First-principles data

Crystal, Space group, Case, Functional, Remark, Result
Zn4B6O12Te, I-43m, free holes, HSE06 with spin–orbit coupling, "The holes are so heavy that they may hop rather than move in bands, which the calculation assumes", Seebeck coefficient at 900 K (doping 1e+18 per cm³) 831 μV/K; Seebeck coefficient at 900 K (doping 1e+19 per cm³) 633 μV/K; Seebeck coefficient at 900 K (doping 1e+20 per cm³) 434 μV/K; Seebeck coefficient at 900 K (doping 1e+21 per cm³) 232 μV/K
ScPSe2S2, P-1, at 300 K, r²SCAN+rVV10, -, lattice thermal conductivity within one 100 nm grain (a) 2.5 W/(m K); lattice thermal conductivity within one 100 nm grain (b) 1.7 W/(m K); lattice thermal conductivity within one 100 nm grain (c) 0.59 W/(m K)
CsCdP3O9, Pnma, -, r²SCAN, -, rms displacement along one axis at 298 K (Cs) 0.141 Å; rms displacement along one axis at 298 K (Cd) 0.095 Å; rms displacement along one axis at 298 K (P) 0.102 Å; rms displacement along one axis at 298 K (O) 0.137 Å
In5P3S3, Pmm2, evaluated at temperature T = 300 K, r²SCAN+rVV10, -, lattice thermal conductivity within one 100 nm grain (a) 5.5 W/(m K); lattice thermal conductivity within one 100 nm grain (b) 2.0 W/(m K); lattice thermal conductivity within one 100 nm grain (c) 2.7 W/(m K)
ZnSnF6, R-3, evaluated at temperature T = 300 K, r²SCAN, -, median free path (heat carriers) 15 nm; median speed (heat carriers) 2.7 km/s; median lifetime (heat carriers) 5.7 ps
La6Al2SiS14, P3, -, r²SCAN, -, largest Pockels coefficient 1.16 pm/V; largest n3r 17.1 pm/V; largest n3r over the permittivity along the field 0.95 pm/V
Sr3TeSe2, P-3m1, free holes, HSE06 with spin–orbit coupling, -, Seebeck coefficient at 300 K (doping 1e+18 per cm³) 427 μV/K; Seebeck coefficient at 300 K (doping 1e+19 per cm³) 237 μV/K; Seebeck coefficient at 300 K (doping 1e+20 per cm³) 91 μV/K; Seebeck coefficient at 300 K (doping 1e+21 per cm³) 29 μV/K
SmRhO3, Pnma, evaluated at temperature T = 300 K, r²SCAN, -, cubic forces at classical thermal displacements percent of harmonic 16; four phonon percent of heat carrying phonons scattering 10; tunnelling percent of conductivity 4
Cu2ZnSiTeS3, Cm, -, r²SCAN, signs depend on the cell's orientation, Pockels coefficient (r62) -0.54 pm/V; Pockels coefficient (r21) -0.45 pm/V; Pockels coefficient (r42) 0.20 pm/V; Pockels coefficient (r23) -0.20 pm/V
spinel Y2MgS4, -, evaluated at temperature T = 600 K, r²SCAN, -, cubic forces at classical thermal displacements percent of harmonic 27; four phonon percent of heat carrying phonons scattering 13; tunnelling percent of conductivity 8
Zn3MnS4, P3m1, evaluated at temperature T = 600 K, r²SCAN, -, median free path (heat carriers) 91 nm; median speed (heat carriers) 2.5 km/s; median lifetime (heat carriers) 37 ps
Sr6Bi3O2, I4/mmm, -, r²SCAN+rVV10, -, highest mode slope 3.2 cm-1/GPa; highest mode Gruneisen parameter 0.40; least Gruneisen parameter of modes from 50 cm-1 0.4; bulk modulus 42 GPa